Calculated properties

At the HSE06 level, Y2Ge5 (yttrium germanide) in Pmmn shows a calculated band gap of 0.00 eV.

According to PET-OMAD-S (machine-learned potential), HfTiSi4 in F222 has a lowest optical phonon at the zone centre (negative if imaginary) of 139.3 cm⁻¹.

At the HSE06 level, the (1 0 0) YNbAsO surface in P4/nmm (9.8 Å thick film) shows a calculated band gap of 0.00 eV.

According to PBEsol, Ti5Co6Zn intermetallic in Immm has a bulk modulus of 181 GPa.

At the r²SCAN level, the (100) surface of LaRhPdSi2 in I-4m2 (6.2 Å film) shows a mean distance to the nearest neighbour of 2.530 Å, a distance between the film's outermost nuclei of 4.430 Å and a shortest distance between two atoms of 2.350 Å.

According to r2SCAN+D3(BJ)-ATM, Cl substituting for O (site 2 of 2) in TiSn2O6 in P42/mnm (1 in 24) has a substitution energy of 3.79 eV.

According to PBEsol, CoPt2Ni intermetallic in P4/mmm has a volume of 12.9 Å³/atom.

At the rVV10 level, BiSb3Se4Te2 in Cm shows a volume of 30.6 Å³/atom.

According to PBEsol, Zn substituting for In (10-fold site) in BaIr2In9 in P6/mmm (1 in 18) has a density of states within about 0.4 eV of the Fermi level of 0.238 states/eV per atom.

According to r²SCAN, SmTl intermetallic in Pm-3m (remark: doubtful: the cells may be in different spin or electronic states, so their differences needn't come from the stated change) has a density of states within about 0.2 eV of the Fermi level of 4.161 states/eV per atom and a spin polarisation near the Fermi level of 87.30 %.

At the SevenNet-l3i5 (machine-learned potential) level, a neutral Ge vacancy (next to 1 C) in SnGe2C in P-6m2 (32-atom cell, from the pure elements) shows a formation energy of 0.82 eV.

At the optB88-vdW level, the (10-11) surface of CaMg3 in P63/mmc (11.8 Å film) shows a density of states within about 0.2 eV of the Fermi level of 0.603 states/eV per atom.

According to M06-2X, phosphorus replacing arsenic (site 5 of 7) in InGa6As7 (indium gallium arsenide) in Cm (1 out of 21) has a calculated widest gap near the Fermi level of 3.936 eV and a calculated gap between filled and empty levels of 3.936 eV.

At the r2SCAN+D4 level, mercury replacing cadmium in MgCdZn4S6 (magnesium cadmium zinc sulfide) in R3 (1 out of 4) shows a calculated widest gap near the Fermi level of 2.575 eV and a calculated gap between filled and empty levels of 2.575 eV.

At the LDA level, a (1 0 0)-oriented surface of SrNi2Si (strontium nickel silicide) in Pmmn (4.0 Å thick film) shows a work function of 3.59 eV.

At the r²SCAN level, a sheet of Hf2SnSe6 (hafnium tin selenide) shows an ionization energy of 6.18 eV.

According to r2SCAN+D3(BJ), TiSn2Se6 (titanium tin selenide) in C2/m has a formation energy of -0.68 eV/atom.

At the HSE06 level, PdAgF4 in C2/m shows a calculated band gap of 0.00 eV.

According to LDA, a neutral S vacancy (next to 1 Ni and 2 Ta) in a sheet of NiTa2S6 (27-atom cell) has a work function of 5.78 eV.

According to r²SCAN, a neutral Ba vacancy in Ba2CuSi2O7 in C2/c (24-atom cell) has a mean outward shift of the defect site's first shell of neighbours of 0.163 Å and a largest shift of a host atom of 0.477 Å.

According to r2SCAN+D3(BJ)-ATM, the (11-20) KClF2 surface in R-3m (8.6 Å thick film) has an electron affinity of 3.13 eV.

At the HSE06 level, vanadium replacing calcium in scheelite-type CaMoO4 in I41/a (1 out of 8) shows a calculated gap between filled and empty levels of 2.414 eV, a net spin moment of the cell of 3 μB and a largest spin moment on one atom of 2.375 μB.

At the PBEsol level, the (100) surface of ZrAsS in Immm (7.2 Å film) shows a work function of 4.30 eV.

At the mBEEF level, rhodium replacing niobium in rock-salt NbC in Fm-3m (1 out of 27) shows a density of states within about 0.4 eV of the Fermi level of 0.384 states/eV per atom.